Calculated properties

ordered In₀.₅Ga₀.₅As₀.₅Sb₀.₅ (P222₁), (110) surface, 8.6 Å thick by r2SCAN -> computed minimum direct band gap 1.181 eV